Compound	System	Method	Remark	Result
surface dissociation of HI* to H* + I* on Rh(111) precovered by iodine (6.0 atoms nm⁻²)	cell cross-section 1.01 nm^2	r²SCAN+rVV10//rev-vdW-DF2	the same calculation in rev-vdW-DF2 missed its lab check on clean surfaces' barriers; the saddle is mainly another motion than the bond's breaking; the slab's lower magnetic state isn't used	activation barrier from the adsorbed reactant 0.19 eV; reverse activation barrier from the separately adsorbed products 1.19 eV
reaction chain-C6* → CCCC* + C2* on Al-terminated θ-CuAl2(001)	chain-C6: a chain of bare carbon atoms	RPBE//rev-vdW-DF2	the surface itself rearranges	activation barrier from the adsorbed reactant 1.72 eV
surface step cyclo[CH(SiCl₃)CHCHCHCH]* → (Cp)* + SiCl₃* on the Si-terminated C54-TiSi₂(111) surface	-	optB88-vdW//rev-vdW-DF2	the same calculation in rev-vdW-DF2 missed its lab check; a lower path, on which other bonds change too, may exist	activation barrier from the adsorbed reactant 1.25 eV; energy of the transition state relative to the gas-phase reactant 0.35 eV
elementary step SiH₄* → SiH₃* + H* on Cl-covered Mo(110) with 5.3 preadsorbed Cl atoms per nm²	cell cross-section 1.12 nm^2	r²SCAN+rVV10//rev-vdW-DF2	the same calculation in rev-vdW-DF2 missed its lab check on clean surfaces' barriers; the layer rearranges into a higher form than its reference, and a lower one may exist; it may split as it lands	activation barrier from the adsorbed reactant 0.05 eV
surface step Nb(CO)(ads) → Nb(ads) + CO(ads) on NbSi₂(101̄2) with Si termination	-	optB88-vdW//rev-vdW-DF2	the same calculation in rev-vdW-DF2 missed its lab check; the surface itself rearranges	activation barrier from the adsorbed reactant 0.83 eV
bond scission of adsorbed CH₃C(CH)O that gives CH₃C(C)O* and H* on ruthenium (101̄5)	-	RPBE//rev-vdW-DF2	-	activation barrier from the adsorbed reactant 0.13 eV
dissociation of adsorbed Al(CH₃CH(CH₂)CH₃)(Me-amd) into Al(CH₃CH(CH₂)CH₃)* and Me-amd* on Al/Sc-terminated Al₃Sc(111)	Me-amd: N,N'-dimethylacetamidinate	rev-vdW-DF2	this method missed its lab check; DFT didn't follow the whole path	activation barrier from the adsorbed reactant 0.39 eV
the reaction SiHF2* → SiHF* + F* on Ru/Si-terminated CsCl-type RuSi(110)	-	optB88-vdW//rev-vdW-DF2	the same calculation in rev-vdW-DF2 missed its lab check	activation barrier from the adsorbed reactant 1.10 eV
reaction Ni(tmeda)* → Ni(CH3N(CH3)CH2CHN(CH3)CH3)* + H* on Ni-terminated δ-Ni2Si(100) (axes b < a < c)	tmeda: tetramethylethylenediamine	r²SCAN+rVV10//rev-vdW-DF2	the same calculation in rev-vdW-DF2 missed its lab check; the barrier may be too low, as DFT didn't follow the whole path	activation barrier from the adsorbed reactant 1.13 eV
splitting of surface-bound Si₂Cl₆ into 2 surface-bound SiCl₃ fragments on silicon-terminated Mo₃Si(110)	-	optB88-vdW//rev-vdW-DF2	the same calculation in rev-vdW-DF2 missed its lab check; only an estimate, as no saddle converged	activation barrier from the adsorbed reactant 0.24 eV; energy of the transition state relative to the gas-phase reactant -0.50 eV
the reaction CH2OH* → CHOH* + H* on Si-terminated tetragonal MoSi2(112)	-	rev-vdW-DF2	this method missed its lab check; the barrier may be too low, as DFT didn't follow the whole path	activation barrier from the adsorbed reactant 1.42 eV
the reaction AlBr2Cl* → AlBr2* + Cl* on Al-terminated Al3Ti(110)	-	optB88-vdW//rev-vdW-DF2	the same calculation in rev-vdW-DF2 missed its lab check	activation barrier from the adsorbed reactant 0.20 eV; energy of the transition state relative to the gas-phase reactant -1.94 eV
reaction Rh(cyclo[CCHCHCHCH])(C2H4)2* → Rh(C2H4)2* + cyclo[CCHCHCHCH]* on Si-terminated MnP-type RhSi(011) (axes b < a < c)	-	rev-vdW-DF2	this method missed its lab check; the saddle has no imaginary mode on a rigid slab; the barrier may be too low, as DFT didn't follow the whole path	activation barrier from the adsorbed reactant 1.01 eV
dissociation of adsorbed AlH₂(CH₃) into adsorbed AlH(CH₃) and H on the Al/Ir-terminated IrAl(110) surface	-	RPBE//rev-vdW-DF2	a bond is so stretched that an adsorbate may be little more than its pieces	activation barrier from the adsorbed reactant 0.13 eV
the reaction CHNH2* → CHNH* + H* on Co/Si-terminated CoSi(100)	-	RPBE//rev-vdW-DF2	-	activation barrier from the adsorbed reactant 1.16 eV
the reaction iPr-amd* → CH3CH(CH2)NC(CH3)NCH(CH3)CH3* + H* on Al/Ni-terminated NiAl(110)	iPr-amd: N,N'-diisopropylacetamidinate	r²SCAN+rVV10//rev-vdW-DF2	the same calculation in rev-vdW-DF2 missed its lab check	activation barrier from the adsorbed reactant 1.14 eV
CHCHCHCHCHCH* -> CHCHCHCHCHC* + H* on γ-TiAl(110) with Al termination	-	rev-vdW-DF2	this method missed its lab check	activation barrier from the adsorbed reactant 0.50 eV
reaction dmap* → CH3N(CH3)CHCH(CH3)O* + H* on Si-terminated NiSi2(111)	dmap: 1-dimethylamino-2-propoxide	r²SCAN+rVV10//rev-vdW-DF2	the same calculation in rev-vdW-DF2 missed its lab check; the barrier may be too low, as DFT didn't follow the whole path	activation barrier from the adsorbed reactant 1.50 eV
the reaction Ir(cyclo[CH2CHCHCHCHCH])(EtCp)* → Ir(EtCp)* + cyclo[CH2CHCHCHCHCH]* on Ir(211)	-	optB88-vdW//rev-vdW-DF2	the same calculation in rev-vdW-DF2 missed its lab check; close to its periodic image, so may depend on the cell's size; an earlier saddle may be higher	activation barrier from the adsorbed reactant 0.07 eV
the reaction TaI* → Ta* + I* on Al-terminated Al3Ta(110)	-	rev-vdW-DF2	this method missed its lab check	activation barrier from the adsorbed reactant 0.85 eV
step c-[CH(CH₃)CH₂CH₂CH₂CH₂](ad) → c-[C(CH₃)CH₂CH₂CH₂CH₂](ad) + H(ad) on the Si-terminated (011) facet of PtSi (b < a < c)	-	rev-vdW-DF2	this method missed its lab check; further bonds break past the saddle	activation barrier from the adsorbed reactant 1.00 eV; energy of the transition state relative to the gas-phase reactant 0.48 eV
the reaction OCHC(O)O* → CHC(O)O* + O* on Cu(111)	-	optB88-vdW//rev-vdW-DF2	the same calculation in rev-vdW-DF2 missed its lab check	activation barrier from the adsorbed reactant 1.84 eV